[DFT (r2SCAN)] MoAl2 intermetallic (space group Cmcm, No. 63), (001) face, 7.3 Å thick: electron work function = 4.28 eV